First-principles data

Ta3NbAs6P2 [No. 8] / r²SCAN (remark: doubtful: it includes the strain energy of another functional's geometry) / energy of mixing from Nb2As3P and Ta2As3P in the C2/m structure: 2.775 meV/atom